| compound | symmetry | case | method | remark | result |
|---|---|---|---|---|---|
| tetragonal Hf1 Ir2 Sc1(100) | I4/mmm, no. 139 | thickness t = 8.8 Å | optB88-vdW | doubtful | DOS within ~0.2 eV of E_F 0.609 states/eV per atom |
| monoclinic Co2 Fe1(001) | C2/m, no. 12 | thickness t = 4.0 Å | HSE06 hybrid DFT | - | DOS within ~0.2 eV of E_F 0.402 states/eV per atom; DOS spin polarization near E_F -49.11 %; largest on-site spin moment 3.284 μB |
| trigonal Ga3 Y2 Zn1(11-20) | P3m1, no. 156 | thickness t = 6.5 Å | HSE06 hybrid DFT | doubtful | DOS within ~0.2 eV of E_F 0.385 states/eV per atom |
| Cu2 Pt1 | - | thin (001)-oriented layer, around 11 Å in thickness | HSE06 hybrid DFT | - | DOS within ~0.2 eV of E_F 0.301 states/eV per atom |